Simulation summary

formula; symmetry; case; method; remark; formation energy E_f [eV]
MgSnAt4; -; neutral Sn monovacancy in a sheet, 36-atom cell, from the pure elements; DFT (PBEsol); -; 1.87
LiMoS2; No. 2; neutral S-on-Li antisite (site 2 of 2), 32-atom cell, from the pure elements; HSE06 hybrid DFT; doubtful: it includes the strain energy of another functional's geometry; 3.68
Ca3Ni4Si4; No. 217; neutral Ca monovacancy, 33-atom cell, from the pure elements; MACE-MPA-0 (machine-learned potential); -; 2.15
Fe3Co5; No. 166; neutral Fe monovacancy (site 2 of 2), 32-atom cell, Fe-rich; PET-OMat-S (machine-learned potential); -; 1.73